Simulation summary

diffusion of the interstitial B along the coincidence interface of Al-terminated θ-CuAl2(001) with O-terminated α-quartz SiO2(0001), matched at 3:5 surface cells, rotated by 15°, SiO2 strained by 3.5% and -0.4% | DFT (r2SCAN) (remark: this method missed its lab check; an idealized interface; some host atoms leave their sites in the lowest form) | segregation energy from the same defect in bulk CuAl2 (negative if bound) -0.96 eV
diffusion of the interstitial B along the (112)[1-10] symmetric tilt grain boundary in θ-CuAl2 | RPBE (remark: not checked against measurements) | segregation energy from the same defect in bulk CuAl2 (negative if bound) 0.01 eV